Formula, Space group, Case, Method, Result
TiHfCN, P4/mmm, "-2.4% biaxial strain in the (100) plane, other dimensions held", DFT (PBE), N(E) within ~0.2 eV of EF 0.294 states/eV per atom; avg. Fermi velocity vF 6.706 10⁵ m/s; strain energy 27.96 meV atom⁻¹; mean in-plane stress (negative in compression) -17.35 GPa
β-tin Si, I41/amd, -, revPBE+D3(BJ), N(E) within ~0.2 eV of EF 0.347 states/eV per atom; avg. Fermi velocity vF 12.53 10⁵ m/s
Ag3Sb, Pmm2, strained +4.5% in shear between [001] and [010], DFT (r2SCAN), N(E) within ~0.2 eV of EF 0.278 states/eV per atom; avg. Fermi velocity vF 9.552 10⁵ m/s; strain energy 3.592 meV atom⁻¹; shear stress τ 1.249 GPa
fcc tin, -, +2.4% axial strain in the [111] direction, PW91, N(E) within ~0.2 eV of EF 0.530 states/eV per atom; avg. Fermi velocity vF 14.84 10⁵ m/s
NbW3C4, Imm2, -, DFT (PBE), N(E) within ~0.2 eV of EF 0.392 states/eV per atom
TaWMo3P5, P3m1, -, DFT-LDA, N(E) within ~0.2 eV of EF 0.390 states/eV per atom
TiCoAl4, R-3m, -, DFT (PBE), N(E) within ~0.2 eV of EF 0.808 states/eV per atom
TaVSe5, I4mm, -, TPSS, N(E) within ~0.2 eV of EF 0.514 states/eV per atom; spin polarisation near the Fermi level 46.21 %; largest on-site spin moment 1.054 μB
CoCu2Al3, Fmm2, -, LDA (VWN), N(E) within ~0.2 eV of EF 0.503 states/eV per atom
MnNbP2, P-3m1, -, DFT (PBEsol), N(E) within ~0.2 eV of EF 0.553 states/eV per atom; avg. Fermi velocity vF 3.303 10⁵ m/s; spin polarisation near the Fermi level -5.03 %; largest on-site spin moment 1.816 μB
IrPt2NiSi4, Pm, -1.5% biaxial strain in the (001) plane, DFT (PBE), N(E) within ~0.2 eV of EF 0.248 states/eV per atom
Ti2Pd3, Cmcm, -, DFT (PBE), N(E) within ~0.2 eV of EF 0.819 states/eV per atom
AlCu, P63/mmc, lattice parameters set to SnCu values, PW91, N(E) within ~0.2 eV of EF 0.533 states/eV per atom; avg. Fermi velocity vF 8.657 10⁵ m/s
CdTiO2Te, P4/mmm, -, DFT (r2SCAN), N(E) within ~0.2 eV of EF 0.212 states/eV per atom
CoNiI4, C2/m, +2% equibiaxial strain in (100), rev-vdW-DF2, N(E) within ~0.2 eV of EF 0.775 states/eV per atom; spin polarisation near the Fermi level 43.61 %; largest on-site spin moment 1.120 μB; strain energy 5.962 meV atom⁻¹; mean in-plane stress (negative in compression) 1.731 GPa
CuZnO2, R3m, -, DFT (PBEsol), N(E) within ~0.2 eV of EF 0.677 states/eV per atom